Calculated properties

compound & symmetry & functional & remark & relative total energy (I4mm phase taken as zero) [meV per atom] \\
\hline
MgPtGa intermetallic & P6_3/mmc, #194 & WC & doubtful: it includes the strain energy of another functional's geometry & -65.88 \\